{"formula": "W2CrMoO12", "sg": "#25", "xc": "MACE-MPA-0 (machine-learned potential)", "maximum phonon frequency at Γ (simulation cell) [cm-1]": 1062}
{"formula": "ordered As2S2Te0.5Se0.5", "sg": "#44", "xc": "PET-OMat-S+D3(BJ) (machine-learned potential)", "remark": "doubtful: it relaxed to a cell whose proportions differ from the given one's by over 8%", "maximum phonon frequency at Γ (simulation cell) [cm-1]": 374.3, "energy of mixing ΔE_mix (reference states: As2S2Te and As2S2Se, both in space group I41md) [meV/atom]": 1.182}